Calculated properties

DFT-r2SCAN predicts that Zn3S2Te (I-4m2) (+2.4% biaxial strain in the (001) plane) has a strain energy of 6.256 meV per atom and a mean biaxial stress (tension positive) of 1.873 GPa.
DFT-r2SCAN predicts that ordered InP0.8Sb0.2 (Imm2, orthorhombic) (-3.6% biaxial strain in the (100) plane) has a strain energy of 27.86 meV per atom and a mean biaxial stress (tension positive) of -4.585 GPa.
DFT-PBEsol gives InAl2B2As5 (R3m, rhombohedral) (+1.12% shear strain between [11-20] and [0001]) a strain energy of 0.281 meV per atom and a τ of 0.401 GPa.
PET-OMat-S+D3(BJ) (machine-learned potential) gives CuAlCOCl4 (P-1, triclinic) (-0.5% uniaxial strain along [100]) a strain energy of 0.109 meV per atom and a uniaxial stress (tension positive) of -0.130 GPa.
DFT-r2SCAN gives Ga2AlN2P (Imm2, orthorhombic) (+0.8% biaxial strain in the (001) plane) a strain energy of 1.102 meV per atom and a mean biaxial stress (tension positive) of 1.642 GPa.
optB88-vdW gives cubic aluminum nitride (F-43m, cubic) (+2% biaxial strain in the (001) plane) a strain energy of 6.766 meV per atom and a mean biaxial stress (tension positive) of 4.870 GPa.
MACE-MPA-0 (machine-learned potential) predicts that In2Al2SbAs3 (P-4m2) (+0.75% uniaxial strain along [001]) has a strain energy of 0.203 meV per atom and a uniaxial stress (tension positive) of 0.320 GPa.
DFT-PBEsol predicts that YZnPO (R-3m) (+2.25% shear strain between [1-100] and [11-20]) has a strain energy of 1.560 meV per atom and a τ of 1.386 GPa.
DFT-PBEsol gives fergusonite LaNbO4 (C2/c) (-2.4% biaxial strain in the (001) plane) a strain energy of 8.401 meV per atom and a mean biaxial stress (tension positive) of -4.334 GPa.
DFT-r2SCAN gives BiSbIn2O6 (Pmn21) (-1% uniaxial strain along [001]) a strain energy of 0.591 meV per atom and a uniaxial stress (tension positive) of -1.380 GPa.
SCAN+rVV10 predicts that half-Heusler TaIrGe (-1% biaxial strain in the (110) plane) has a strain energy of 4.174 meV per atom and a mean biaxial stress (tension positive) of -3.970 GPa.
MACE-MPA-0 (machine-learned potential) predicts that BeZn3Te4 (P-43m, cubic) (-3% biaxial strain in the (001) plane) has a strain energy of 10.47 meV per atom and a mean biaxial stress (tension positive) of -2.044 GPa.
PET-OMat-S+D3(BJ) (machine-learned potential) gives Al5BN6 (P31m, trigonal) (+3% uniaxial strain along [0001]) a strain energy of 9.993 meV per atom and a uniaxial stress (tension positive) of 11.28 GPa.
MACE-MPA-0 (machine-learned potential) predicts that Ga2AlBSb4 (P3m1) (-1% biaxial strain in the (0001) plane) has a strain energy of 1.873 meV per atom and a mean biaxial stress (tension positive) of -1.129 GPa.
EAM (force field) gives TiAl2 (Cmmm, orthorhombic) (+6.75% shear strain between [100] and [001]) a strain energy of 18.00 meV per atom and a τ of 5.123 GPa.
MACE-MPA-0 (machine-learned potential) gives A15 triniobium tin (+2% uniaxial strain along [111]) a strain energy of 4.071 meV per atom and a uniaxial stress (tension positive) of 3.468 GPa.